Calculated properties

transition-state theory on optB88-vdW//r2SCAN+rVV10 run on methylated a-SiO2 slab modeling SiOCH, bearing 2.8 Si-CH3 groups and 1.4 OH groups per nm², reaction O-H* + IMe → O* and (IMe·H)* (IMe = 1,3-dimethylimidazol-2-ylidene), 1.45 nm² supercell, gas pressure 10 Pa (remark: r2SCAN+rVV10 missed its lab check on sticking probabilities; one patch of a glass that a learned potential made; the product can fall back, so it assumes a further step that takes 1 s; the slab may have a lower form) finished: log10 of the net turnover frequency in s⁻¹ at 150 °C, neglecting competing reactions = 1.7, log10 of the net turnover frequency in s⁻¹ at 250 °C, neglecting competing reactions = 0.8, log10 of the net turnover frequency in s⁻¹ at 350 °C, neglecting competing reactions = -1.4, log10 of the net turnover frequency in s⁻¹ at 450 °C, neglecting competing reactions = -3.1